Computed values

r²SCAN+rVV10 run on freestanding (100)-oriented tetragonal Hf0.5Zr0.5O2 (P42/nmc) thin film with a thickness of 8 cation layers, indexed on a 3.6 × 3.6 × 5.2 Å cell, Hf and Zr in alternate planes, with 1 × (O added as a peroxide) on each face per 37 Å² cell (remark: not checked against measurements; it may have no barrier to the lower form; only metastable) finished: average nearest-neighbour bond length in cation plane 1 starting from the higher-vacuum-level face = 2.099 Å, average nearest-neighbour bond length in cation plane 2 starting from the higher-vacuum-level face = 2.169 Å, average nearest-neighbour bond length in cation plane 3 starting from the higher-vacuum-level face = 2.164 Å, average nearest-neighbour bond length in cation plane 4 starting from the higher-vacuum-level face = 2.157 Å, average nearest-neighbour bond length in cation plane 5 starting from the higher-vacuum-level face = 2.157 Å, average nearest-neighbour bond length in cation plane 6 starting from the higher-vacuum-level face = 2.163 Å
PBEsol ΔSCF on r²SCAN+rVV10 geometries run on adsorbate-free β-Si3N4(0001), C atom (in C5H5; bonded to H and 2 C; one of 4 alike) of reacted MgCp2 (split into C5H5Mg (on N and Si) and C5H5 (on Si)), coverage 0.67 per nm² (remark: its lab check passed, but had no case like this; the surface is metastable, as it has a lower form; other products may be lower) finished: C 1s core-level binding energy (CLBE, from the surface's pre-adsorption vacuum level, aligned to one measured peak) = 289.65 eV
PBEsol on rescaled r²SCAN geometries run on Si2V (space group P6222, no. 180), free-standing 0.97 nm diameter [2-1-10] nanowire, 27 atoms per repeat, as V9Si18, 300 K, current along the wire (remark: not checked against measurements; partly reconstructed from the ideal cut) finished: conductance in the ballistic limit (Fermi energy shifted by -0.2 eV) = 4.40 G₀, conductance in the ballistic limit (Fermi energy shifted by -0.1 eV) = 4.84 G₀, conductance in the ballistic limit (Fermi energy shifted by +0.1 eV) = 3.57 G₀, conductance in the ballistic limit (Fermi energy shifted by +0.2 eV) = 2.93 G₀
PBEsol ΔSCF on r²SCAN geometries run on wurtzite AlN (space group P63mc), Be on Al's site next to Y on Al's site, charge -1, atom: Be with 4 N at 1.74 to 2.03 Å, part of the defect (remark: such values missed their lab check, which had only other elements) finished: Be 1s core-level binding energy shift relative to substitutional Be on the Al site in charge state -1 = -0.04 eV
ωB97M-V//ωB97X-D3(BJ) run on the gas-phase dissociative ionization e⁻ + GaMe3(py) → GaMe3 + pyridine⁺ + 2 e⁻, py: pyridine (remark: not checked against measurements) finished: 0 K thermochemical threshold energy = 9.89 eV
DD-RSH-CAM run on ordered AlSb0.75As0.25 (space group P-43m, no. 215), Ba_Al defect, an ordered alloy finished: shortest Ba–As separation, defect charge +1 = 2.97 Å, displacement of Ba from the lattice site in charge state +1 = 1.05 Å, shortest Ba–As separation, defect charge 0 = 2.97 Å, displacement of Ba from the lattice site in charge state 0 = 0.95 Å, shortest Ba–As separation, defect charge -1 = 3.04 Å, displacement of Ba from the lattice site in charge state -1 = 0.88 Å
rev-vdW-DF2 run on reaction Ni(tmeda)Cl* + Al(CH3)3Cl* → Ni(tmeda)(CH3)Cl* + Al(CH3)2Cl* on Al-terminated Ni2Al3(10-11), tmeda: tetramethylethylenediamine (remark: this method puts whole depositions too far uphill; a bond is so stretched that an adsorbate may be little more than its pieces) finished: reaction energy at infinite separation of the adsorbed species = -0.01 eV
transition-state theory on RPBE with rev-vdW-DF2's prefactor run on single Sb adatom, θ-TaN(0001) with full NH coverage in place of the next N (remark: the same calculation in r2SCAN+rVV10 missed its lab check on barriers; it may desorb before it hops; an idealized termination) finished: hop frequency per pathway in the easiest direction at 25 °C = 1.4e+06 s⁻¹, hop frequency per pathway in the easiest direction at 100 °C = 2.5e+07 s⁻¹, hop frequency per pathway in the easiest direction at 250 °C = 6.2e+08 s⁻¹, hop frequency per pathway in the easiest direction at 400 °C = 3.7e+09 s⁻¹
r²SCAN+rVV10 run on clean silicon (001) surface with the 2×1 reconstruction, reaction AlCl3(g) → AlCl2* + Cl* (dissociative adsorption; the two halves go to the two atoms of one dimer) at whichever two nearby dimer atoms give the lowest path (bare Si and bare Si), 2.36 nm² cell finished: post-reaction bond distance R(Al-Si) of the newly formed bond = 2.42 Å, post-reaction bond distance R(Cl-Si) of the newly formed bond = 2.08 Å
r²SCAN+rVV10 + harmonic transition-state theory on rescaled r²SCAN geometries and vibrations run on Al3Nb (space group I4/mmm, no. 139), Cl interstitial migration, in the fastest direction, within the (001) plane, under 1 bar of Cl2, as if the solution stayed dilute and no compound formed (remark: not checked against measurements) finished: log₁₀ of the permeability Φ (atoms m⁻¹ s⁻¹) at 100 °C = -60.0, log₁₀ of the permeability Φ (atoms m⁻¹ s⁻¹) at 400 °C = -25.3, log₁₀ of the permeability Φ (atoms m⁻¹ s⁻¹) at 800 °C = -9.2
HSE run on an O vacancy with added H near the interface of Al2O3 on 4H-SiC(0001), 0.8 Å into the amorphous Al2O3 from interface 1, the Si face, (0001), of 4H-SiC against Al2O3 (remark: one site in one model; the passivant doesn't stay bonded at the defect; this method missed its lab check) finished: ε(+3/+1) − E_VBM, 4H-SiC = 0.30 eV
rev-vdW-DF2 run on hydroxylated (-111) face of monoclinic-phase HfO2 with singly coordinated OH at 2.3 nm⁻² and bridging OH at 2.3 nm⁻², band of the antisymmetric Hf-O stretch of O bonded to three Hf and Mo (mixed with the Hf-O stretch of OH bonded to two Hf; the higher in wavenumber of 2 such; one mode per cell) at the reacting site after the step O-H* + MoF6 → O-MoF5* + HF, 1.3 nm² cell (remark: not checked against measurements; other bonds also changed, which the equation doesn't show; the product may have lower forms; less sure, as it couples to atoms that were held) finished: infrared intensity I⊥ (per cell, field perpendicular to the surface plane) = 8.0 km/mol